| Crystal | System | Theory | Remark | Result |
|---|---|---|---|---|
| amorphous InGaZnO4 with 6.9 OH per nm² | surface O atom (bonded to H and Ga, and to Si of the adsorbate; 0.2 Å above the adsorbate-free surface's top heavy atom) beside intact adsorbed SiH2I2, coverage 0.86 per nm² | r2SCAN+rVV10 | one small patch, and a learned potential made the glass; the surface is metastable, as it has a lower form; at best metastable, as a reacted form is lower | bond distance R(O–H) 0.97 Å; bond distance R(O–Ga) 1.89 Å; bond length between surface O and adsorbate Si 1.90 Å |
| OH-terminated α-cristobalite SiO$_{2}$(101) with 4.9 single Si-OH groups per nm² | band of the O-H stretch of weakly hydrogen-bonded OH bonded to Si (the lower in wavenumber of 2 such; one mode per cell) at the reacting site after the step O-H* + HfCl4 → O-HfCl3* + HCl, supercell cross-section 1.6 nm² | r2SCAN+rVV10 | such values missed their lab check in r2SCAN+rVV10; the product may have lower forms | ν̃_harm 3634 cm-1; harmonic frequency with H replaced by D 2647 cm-1 |